3R β-CuCNS [#160], Cd replacing Cu, doped with 25% cadmium / BLYP (remark: doubtful) / total spin magnetic moment of the cell: 0.176 μ_B / maximum site-projected spin moment: 0.044 μ_B
orthorhombic MgCd2Hg2S5 [#44] / r2SCAN meta-GGA / lattice parameter along the a axis: 4.147 Å / lattice constant b: 4.149 Å / lattice parameter c: 29.13 Å / theoretical density: 5.370 g/cm³ / mean nearest-neighbour distance: 2.523 Å / min. internuclear distance: 2.456 Å
Ba2CaWO6 [Fm-3m] / r2SCAN+rVV10 / heat of formation: -3.14 eV atom⁻¹
monoclinic W5Si3 [#15], Hf replacing W (15-fold site), substitution level 1/20 / MS-B86bl / electronic density of states near the Fermi level (within about 0.4 eV): 0.510 states/eV per atom
orthorhombic LaNi2SbN [#63] / HSE06 hybrid DFT / electronic density of states near the Fermi level (within about 0.2 eV): 0.439 states/eV per atom
MnGa3 [P42/mnm], (100) surface, 9.2 Å film / DFT (PBEsol) (remark: doubtful) / surface energy: 1.64 J/m^2
ScRh2Si [I4/mmm], (100) surface, 4.1 Å film / r2SCAN meta-GGA / electronic density of states near the Fermi level (within about 0.2 eV): 0.521 states/eV per atom
monoclinic Y4Ag4SeS3Te4 [#6] / r2SCAN meta-GGA / heat of formation: -1.35 eV atom⁻¹
SrCaZn2Sn2 [P3m1] / vdW-DF2 / electronic density of states near the Fermi level (within about 0.4 eV): 0.164 states/eV per atom
(101)-oriented tetragonal PtCu2 surface [#141], thickness t = 10.9 Å / r2SCAN meta-GGA / mean nearest-neighbour distance: 2.554 Å / distance between the top and bottom atomic planes of the slab: 10.35 Å / min. internuclear distance: 2.502 Å
CdCoOS, (100) film, about 11 Å thick (on the ordered crystal's own axes), with Zn for the outermost Cd / DFT (PBEsol) (remark: doubtful: the cells may differ in a second way, such as a distortion that only some of them made, so their differences needn't come from the stated change) / WF: 5.18 eV
(11-20)-oriented hexagonal HfB2 surface, thickness t = 7.8 Å / DFT (PBEsol) / electronic density of states near the Fermi level (within about 0.2 eV): 0.450 states/eV per atom
orthorhombic Lu3TaO7 [#20], Ti replacing Lu (7-fold site), substitution level 1/12 / r2SCAN meta-GGA / substitutional energy: 2.46 eV
Mo4GaGeC2 [P-6m2], Zn substituting for Ge, 1 in 4 / DFT (PBEsol) / substitutional energy: 0.23 eV
orthorhombic InGa3AlN5 [#44], neutral vacant In site, calculated in a cell of 50 atoms / HSE06 hybrid DFT / theoretical E_gap (HOMO-LUMO): 0.949 eV / total spin magnetic moment of the cell: 3 μ_B / maximum site-projected spin moment: 0.666 μ_B
CaMg5Ga2 [Immm], (100) surface, 10.1 Å film / BEEF-vdW (remark: doubtful: it includes the strain energy of another functional's geometry) / surface energy: 0.80 J/m^2